r2SCAN+rVV10 run on (111) TiW7 surface (P4/mmm, #123) finished: WF = 4.2 eV
r²SCAN run on (114) Er3RuC4 surface (Immm, #71) finished: WF = 3.0 eV